First-principles data

| Crystal | Symmetry | System | Theory | Single-axis r.m.s. vibration amplitude of copper at 298 K calculated with the PBEsol functional [Å] |
|---|---|---|---|---|
| Cu3PoS3Cl | R3m | element: Cu | PBEsol, harmonic | 0.183 |